According to B3PW91, K₂YBiTe₄ in #10 has a calculated E_g (direct) of 2.619 eV.